Simulation summary

Compound  Space group  System  Functional  Remark  Result
Ru  P63/mmc  Ti-Cl pair (Ti on Ru's site and Cl off-centre on a vacant Ru site), 96-site supercell  RPBE on rescaled r²SCAN geometries  not checked against measurements; may include binding to the vacancy beside Cl; only an order of magnitude, with no vibrational entropy  log10 of the equilibrium pairing constant (the pairs' concentration over the product of the lone atoms', all per host atom, in dilute solution at 100 °C) 5.1; log10 of the equilibrium pairing constant (the pairs' concentration over the product of the lone atoms', all per host atom, in dilute solution at 400 °C) 3.1
a shorted capacitor of polar (Pca21) Hf0.5Zr0.5O2 (001) between Ti-ended TiN(111) electrodes  -  8 cation planes thick, ordered alloy, rock-salt TiN strained to fit the film, abrupt single-domain model, polarization counted from cubic fluorite, polarized from bottom to top, with one added H atom between cation planes 2 and 3 from the bottom, one per 79 Å², neutral cell  LDA on r²SCAN+rVV10 geometries  not checked against measurements; the defect may be spread over several sites; the film became distorted at an interface  formation energy of the added H (relative to H2 at 0 K, uncorrected) 0.47 eV
α-quartz SiO2(0001) with 9.7 geminal silanols per nm², after adding 2.8 HCl per nm²  -  one impact of a neutral 50 eV Ar atom, incident along the normal, on a line that passes 1.88 Å from Cl 2.1 Å above the top and 0.48 Å from H 0.6 Å above the top, slab at 0 K, depths below the host's highest atom, negative above it  r²SCAN molecular dynamics  the slab is thin for this impact; one trajectory, not a mean  depth of the projectile (at 0.8 fs) -5.31 Å; depth of the projectile (at 5 fs) -4.66 Å; depth of the projectile (at 9.2 fs) -4.01 Å; depth of the projectile (at 13.4 fs) -3.37 Å; depth of the projectile (at 17.6 fs) -2.73 Å; depth of the projectile (at 22 fs) -2.10 Å
CH3CH2OH adsorbed on Rh(111) precovered with 1.9 (Cp) per nm²  -  1.57 nm² cell  rev-vdW-DF2  this method missed its lab check on clean surfaces  adsorption energy (negative if bound) -0.63 eV
B on Si's site with added H near the interface of nitrided SiO2 on the polar faces of 4H-SiC  -  nitrided SiO2/4H-SiC interface 1 (Si face, (0001)), 3.7 Å into the 4H-SiC  HISS  one site in one model; not checked against measurements  binding energy (positive if bound) relative to a free H atom (charge 0 before and after) 3.86 eV; binding energy (positive if bound) relative to a free H atom (charge -1 before and after) 1.23 eV; binding energy (positive if bound) relative to a free H atom (Fermi level at the VBM of 4H-SiC) 3.86 eV; binding energy (positive if bound) relative to a free H atom (Fermi level at mid-gap of 4H-SiC) 3.47 eV; binding energy (positive if bound) relative to a free H atom (Fermi level at the CBM of 4H-SiC) 1.64 eV
amorphous gallium-zinc oxide (1:5 Ga:Zn)  -  O atom (bonded to 4 Zn; 2.94 Å from the defect) at an O vacancy (charge 0; the missing O was bonded to 4 Zn; nearest metals Zn at 1.5 Å, Zn at 1.5 Å, Zn at 1.9 Å, Zn at 2.4 Å and Zn at 3.4 Å)  LAK on r²SCAN geometries  such values missed their lab check; a learned potential made the glass  quadrupole coupling C_Q of ¹⁷O 1.70 MHz
monoclinic ZrO2  P21/c  Cl on O's site next to a vacancy of O, charge -1, on the O site with 3 Zr at 2.05 to 2.16 Å, atom: Cl with 5 Zr at 2.43 to 3.30 Å and 8 O at 2.71 to 3.08 Å, part of the defect  PBEsol ΔSCF on r²SCAN geometries  such values missed their lab check, which had only other elements  core-level Cl 2p binding-energy shift (relative to Cl on O's site at charge +1) -0.50 eV
reaction Ir(cod)(Cp)* → Ir(cyclo[CCHCHCHCH])(cod)* + H* on Ir(100)  -  cod: 1,5-cyclooctadiene  rev-vdW-DF2  this method missed its lab check  activation barrier from the adsorbed reactant 0.39 eV; energy of the transition state relative to the gas-phase reactant -1.39 eV
Al(CH3CH(CH2)CH3)(iPr-amd) adsorbed on Al-terminated NiAl(100)  -  iPr-amd: N,N'-diisopropylacetamidinate  optB88-vdW//rev-vdW-DF2  the same calculation in rev-vdW-DF2 missed its lab check  formation energy (against Al(s), CH4(g), NH3(g) and H2(g)) 5.18 eV
bare (10-10) face of AlN  -  C atom (in C5H2F5O2; bonded to 3 F and C) of reacted hexafluoroacetylacetone (enol) (split into C5H2F5O2 (on Al and N) and F (on Al)), surface concentration Γ = 1.08 nm⁻²  r²SCAN ΔSCF on r²SCAN+rVV10 geometries  its lab check passed, but had no case like this; other products may be lower; less sure, as electrons probably drifted into a level that the hole pulls down  core-level C 1s binding energy (from the vacuum level of the adsorbate-free surface, calibrated to one measured line) 297.28 eV
amorphous In-Zn oxide (In:Zn = 5:1)  -  In atom (with a share of the trapped electrons; neighbours O at 2.14, 2.16, 2.17 and 2.18 Å; nearest metal In at 3.05 Å; 5.47 Å from the defect) at interstitial H (charge -1; as a hydroxyl; nearest metals In at 2.6 Å, In at 2.7 Å, In at 2.7 Å, In at 3.0 Å and In at 3.1 Å)  LAK ΔSCF on r²SCAN geometries  not checked against measurements; a learned potential made the glass; it may ionize in a larger cell; metals trap two of the electrons, and in HSE06 such forms are almost never as stable as charge +1; includes a lasting rearrangement of the glass; without the cell's charged background, about 0.2 eV higher per unit of positive charge  core-level In 3d binding-energy shift (relative to its element's mean in the defect-free film) -0.55 eV
the aqueous conversion of [Ce(C2H6O2)(H2O)6]³⁺ (distorted square antiprismatic, doublet, ligand bound by 2 alcohol OH, protonated at coordinated alcohol O ×2) to [Ce(C2H6O2)(H2O)7]³⁺ (square antiprismatic, doublet, ligand bound by 1 alcohol OH, protonated at alcohol O and coordinated alcohol O)  -  balanced by liquid water; ligand, in any protonation state: ethylene glycol  LC-ωPBE-D3(BJ)/SMD//B3LYP-D4 with no outer waters  not checked against measurements  standard Gibbs energy change at 25 °C 14.6 kJ/mol
TiSi2  Cmcm, No. 63  Cr diffusing by the vacancy mechanism, replacing titanium, paired with a titanium vacancy, with a < c < b  PBEsol on r²SCAN geometries  -  magnetic moment of Cr (at the transition state) 0.67 μB
amorphous Ta2O5 with a surface OH density of 4.7 nm⁻²  -  surface O atom (bonded to 2 H and Ta; donating an H bond to O; 2.0 Å below the adsorbate-free surface's top heavy atom) beside reacted SiH2Cl2 (split into ClH2Si (on O) and Cl (on Ta)), surface concentration Γ = 0.79 nm⁻²  r²SCAN+rVV10  one small patch, and a learned potential made the glass; the surface is metastable, as it has a lower form; other products may be lower  bond length O-H 0.97 Å; bond length O-Ta 2.28 Å; hydrogen-bond length from H to its acceptor (donated to O) 2.28 Å
hydrogen interstitial (H_i) in a-In-Ga-Zn-O with In:Ga:Zn = 4:1:1  -  174-atom model no. 7  DD-PBE0 + transition-state theory with r²SCAN prefactors  a learned potential made the glass; the activation energy is too high, to judge by measurements; corrected for the glass's own relaxation  log10 of the defect's diffusivity in cm²/s (charge +1, at 100 °C) -14.1; log10 of the defect's diffusivity in cm²/s (charge +1, at 200 °C) -11.5; log10 of the defect's diffusivity in cm²/s (charge +1, at 300 °C) -9.8; log10 of the defect's diffusivity in cm²/s (charge +1, at 400 °C) -8.7
unsaturated Si bond on an Si atom bonded to one Ge, one O and one Si near the interface of HfO2/SiO2 on Si0.5Ge0.5(001) with the in-plane lattice constant of Si  -  0.4 Å into the Si0.5Ge0.5 from interface 4, the lower (001) face of Si0.5Ge0.5 against SiO2, total charge 0, reaction: Si-H + H2O → Si-OH + H2  r²SCAN + harmonic transition-state theory  one path at one site in one model; the products have a lower arrangement; only H's modes are counted; no tunnelling; not checked against measurements  kinetic isotope effect on the reverse rate, hydrogen over deuterium (at 125 °C) 2.2; kinetic isotope effect on the reverse rate, hydrogen over deuterium (at 400 °C) 2.0
amorphous form of InGaZnO4  -  O atom (bonded to 2 In and 2 Ga; to 2 In and 1 Ga without the defect; 2.93 Å from the defect) at an O vacancy with one H 2.6 Å away (charge -1; as H on metal; the missing O was bonded to 1 In, 1 Ga and 1 Zn; the metals nearest to the vacant site are In at 1.5 Å, Ga at 1.6 Å, Ga at 2.6 Å, Ga at 3.5 Å and Ga at 3.6 Å)  r²SCAN  not checked against measurements; a learned potential made the glass; the structure isn't a minimum in HSE06; metals trap two of the electrons, and in HSE06 such forms are almost never as stable as charge +1; without the cell's charged background, about 0.2 eV higher per unit of positive charge; with the core hole its sign may differ  initial-state O 1s binding-energy shift (relative to its element's mean in the defect-free film) -0.62 eV; initial-state O 1s binding-energy shift (relative to the same atom without the defect) 0.03 eV
alpha-Al2O3  R-3c, No. 167  substitutional Mg on the Al site neighboring substitutional Mg on the Al site, charge 0, spin 1, about Ci symmetry, nucleus: Al with 6 O at 1.83 to 1.98 Å, 1.96 Å from the atom with the most spin, mean of 2 alike  HSE  the isotropic part lacks core polarization  principal ²⁷Al hyperfine value (smallest in size) -5.56 MHz; principal ²⁷Al hyperfine value (middle in size) -7.01 MHz; principal ²⁷Al hyperfine value (largest in size) -7.20 MHz
β-SiC  -  substitutional Sc on the Si site, net spin moment: 0 μB for charge +1, 1 μB for charge 0  HSE  the spin is unsure; may be a broken-symmetry spin state; such values missed their lab check  effective phonon energy (charge +1, along the +1/0 configuration coordinate) 45 meV; relaxation energy (charge 0, from the geometry of charge +1) 0.41 eV; Huang Rhys factor (charge 0, from the geometry of charge +1) 7.6; effective phonon energy (charge 0, along the +1/0 configuration coordinate) 47 meV
InP  F-43m, No. 216  ordered Ga-for-In substitution (1 per 8 In sites), neutral In7GaP8 supercell, space group F-43m, uniaxial tension along [111], all other stress components relaxed  r²SCAN  -  transverse strain (perpendicular to the load and to [1-10], at 13.8% tensile strain) -1.9 %; transverse strain (perpendicular to the load and to [1-10], at 15% tensile strain) -1.9 %; transverse strain (perpendicular to the load and to [1-10], at 17.5% tensile strain) -2.0 %
rutile MgF2  -  Ag interstitial defect  HSE  a lower state may be missing; less sure for a partly filled d or f shell; the host's gap may be too narrow; the guest may have taken a host atom's site; this method missed its lab check  transition level above valence band (+2/+1) 2.17 eV; transition level below conduction band (+2/+1) 7.29 eV; transition level above valence band (+1/-1) 7.39 eV; transition level below conduction band (+1/-1) 2.08 eV
a 5-atom Re cluster on monolayer 1T-PtSe2  -  unreacted with the surface  r²SCAN+rVV10  this method missed its lab check; rests on an intact structure that is metastable against reacting with the surface; the flat form isn't level  energy of the heaped or upright form less the flat-lying form -1.62 eV
second intermediate in the aqueous cleavage of the Si-Si bond of SiH3-SiH3 (a cluster model of silicon) by F⁻  -  4 further explicit waters, etchant at 1 mol/L, associative path; at this point: with the bond broken and a new group on the center  B3LYP-D4/C-PCM  -  Si-Si distance (bond to the leaving group) 4.090 Å; Si-F distance (new bond) 1.666 Å; angle between the new bond and the bond to the leaving group 97 degrees
an adatom of In on free-standing monolayer 1T-ZrS2  -  -  rev-vdW-DF2  a shallow level, mostly set by the cell's size; depends on the cell's size; such values missed their lab check  transition level above valence band (+1/0) 0.94 eV; transition level below conduction band (+1/0) 0.20 eV; transition level relative to the vacuum level (+1/0) -5.66 eV